[r²SCAN on HSE06 geometries] cubic diamond (C), C interstitial next to a C interstitial, charge -1, spin 1/2, about C1 symmetry, nucleus: C with 3 C at 1.36 to 1.43 Å, part of the defect, 2.21 Å from the atom with the most spin (remark: in a test radical the isotropic part was over 25% off the all-electron value): ¹³C Fermi contact term a = 166 MHz, axial component b of the carbon-13 hyperfine tensor (A∥ = a + 2b) = 30.5 MHz